Simulation summary

crystal, space group, system, method, remark, quadrupole coupling eQVzz/h of ²⁷Al [MHz], net spin on the atom (in its Voronoi cell) [electrons]
theta-Al2O3, C2/m, "Hf on Al's site next to interstitial H, charge +1, spin 1/2, on the Al site with 6 O at a mean 1.93 Å, about Cs symmetry, nucleus: Al with 6 O at 1.88 to 2.00 Å, 4.75 Å from the atom with the most spin", r2SCAN on HSE06 geometries, this charge is never the stable one, 3.38, 0.006
wurtzite AlN, P63mc, "Zr on Al's site next to Zr on Al's site, charge -1, spin 1/2, about Cs symmetry, nucleus: Al with 4 N at 1.83 to 1.90 Å, 3.25 Å from the atom with the most spin, mean of 2 alike", r2SCAN on HSE06 geometries, -, -3.24, 0.005